Calculated properties

amorphous SiO$_{2}$ with 4.1×10¹⁴ OH/cm², reaction O-H* + MoCl5 → O-MoCl4* + HCl at a full inhibitor layer of benzotriazole (bound by benzotriazole + OH* → C6H4N3* + H2O; 2.1 per nm²), 1.45 nm² periodic slab model / HSE06-D3(BJ)//r2SCAN+rVV10 (remark: not checked against measurements; one patch of a glass that a learned potential made; the slab has a lower form) / transition-state energy relative to the separated reactants 0.02 eV / transition-state energy relative to the adsorbed state 1.06 eV / ΔE$_{TS}$, inhibited minus uninhibited surface, each at its best site 0.53 eV / final-state energy with products adsorbed, relative to reactants at infinite separation -0.27 eV / reaction energy between isolated reactants and isolated products -0.37 eV